DFT results

Q: What does DFT (PBE) give for ScAl<sub>2</sub>In<sub>3</sub>N<sub>6</sub> in Cm (remark: doubtful: it includes the strain energy of another functional's geometry)?
A: The mixing energy relative to ScInN<sub>2</sub> and AlInN<sub>2</sub> in the R3m structure is -4.117 meV atom⁻¹.